Compound  Symmetry  System  Functional  Remark  Result
orthorhombic CrB  -  (001) face, 8.7 Å film  r²SCAN  doubtful  density of states within about 0.2 eV of the Fermi level 0.565 states/eV per atom; spin polarisation near the Fermi level 18.31 %; largest spin moment on one atom 2.355 μB
tetragonal NaCuSe  No. 129  (100) face, 10.1 Å film  r²SCAN  -  electron affinity 3.08 eV
zinc-blende SiGe  F-43m  B substituting for Si, 1 in 16  rev-vdW-DF2  doubtful: it includes the strain energy of another functional's geometry  substitution energy 0.74 eV
cubic perovskite CsSrF₃  -  -  PET-MAD-S 1.6 (machine-learned potential)  -  shear modulus (Hill average) 21.92 GPa; Young's modulus (Hill average) 56.35 GPa; elastic constant C11 99.30 GPa; elastic constant C12 16.06 GPa; elastic constant C44 13.84 GPa; Poisson's ratio (Hill average) 0.286
tetragonal Cd₂SSe  No. 129  (100) face, 4.0 Å film  r²SCAN  -  mean distance to the nearest neighbour 2.548 Å; distance between the film's outermost nuclei 2.490 Å; shortest distance between two atoms 2.495 Å
rutile HfO₂  -  (001) face, 8.0 Å film  LDA  doubtful: it includes the strain energy of another functional's geometry  surface energy 2.38 J/m2
β-Sn  I41/amd  (110) surface, 10.5 Å film  WC  doubtful  density of states within about 0.2 eV of the Fermi level 0.641 states/eV per atom
Tl3VSe4  I-43m  -  PBEsol  -  energy of formation -0.48 eV/atom